Q: What does HSE06 hybrid DFT give for Cu₂HfS₄Zn in No. 121?
A: The enthalpy of formation is -0.95 eV per atom.

Task: estimate the PBEsol+D3 result for RbLiTeF6 in P312.
Answer: enthalpy of formation -2.56 eV per atom

Q: What does DFT (PBEsol) give for Be3ZnSe4 in Amm2?
A: The enthalpy of formation is -0.74 eV per atom.

Q: What does TM give for Ac4N2Se3 in C2/m?
A: The enthalpy of formation is -1.82 eV per atom.

Task: estimate the PBEsol+D3(BJ) result for PbSe₄Zn₃ in No. 160 (remark: doubtful: it includes the strain energy of another functional's geometry).
Answer: enthalpy of formation -0.44 eV per atom

Task: estimate the N12 result for Sn2Ge3Si3 in Pm.
Answer: enthalpy of formation 0.11 eV per atom

Task: estimate the DFT-LDA result for Li₂SbSe₄Y in No. 10.
Answer: enthalpy of formation -1.20 eV per atom

Task: estimate the SevenNet-l3i5 (machine-learned potential) result for CuRhTe₄ in No. 10.
Answer: enthalpy of formation -0.25 eV per atom

Task: estimate the MACE-MPA-0 (machine-learned potential) result for LaPt2PdSi2 in P-3m1.
Answer: enthalpy of formation -0.97 eV per atom

Task: estimate the SCAN+rVV10 result for Al₃Cu₂PdScZr₂ in No. 38.
Answer: enthalpy of formation -0.69 eV per atom

Task: estimate the r2SCAN meta-GGA result for Ga₃InPd₄Sn₄ in No. 215.
Answer: enthalpy of formation -0.39 eV per atom

Q: What does PET-MAD-S 1.6+D3(BJ) (machine-learned potential) give for Be2Zn3CdSe3STe2 in P1?
A: The enthalpy of formation is -0.74 eV per atom.

Task: estimate the r2SCAN+SOC result for Ge₇Pb in No. 121 (remark: doubtful: it includes the strain energy of another functional's geometry).
Answer: enthalpy of formation 0.09 eV per atom

Task: estimate the SevenNet-0 (machine-learned potential) result for Cu4Ag4Ge in I4/mmm.
Answer: enthalpy of formation 0.10 eV per atom

Q: What does DFT-LDA give for H₆NO₂P in No. 12?
A: The enthalpy of formation is 0.16 eV per atom.
In experiments on H6NO2P (Cmme), the formation enthalpy is -180 kcal/mol (298 K).

Task: estimate the rVV10 result for ZrVS3Se in P3m1.
Answer: enthalpy of formation -1.21 eV per atom